Simulation summary

Formula & Case & Method & Remark & Result \\
\hline
Ru interstitial in a-MgAl$_2$O$_4$ & q = -1, E$_F$ = E$_g$/2 above the VBM, average of the lowest-energy sites of all cells & HSE06 on r2SCAN geometries & not checked against measurements; a learned potential made the glass & dissolution energy with respect to a free Ru atom 0.52 eV \\
graphene (free-standing) with a six-atom, single-ring vacancy, plus one Cl atom & - & HSE06-D3(BJ) on r2SCAN+rVV10 geometries & barely checked against measurements; a lower site may be missing & E$_b$ (most stable site, vs. free atom, positive when bound) 4.18 eV; deepest-site binding energy relative to ½ Cl$_2$ (negative if favourable) -2.86 eV; deepest-site energy referenced to an adatom on the defect-free sheet -3.50 eV \\
reaction Al(CH$_3$O)I* → Al(CH$_3$O)* + I* on Al-terminated D023-ZrAl$_3$(110) & - & r2SCAN+rVV10//rev-vdW-DF2 & this method puts whole depositions too far uphill & reaction energy with each species adsorbed separately 0.35 eV \\
NH2NH adsorbed on Rh(100) & - & RPBE//rev-vdW-DF2 & the same calculation in rev-vdW-DF2 missed its lab check & energy of formation from NH$_3$(g) and H$_2$(g) 1.40 eV \\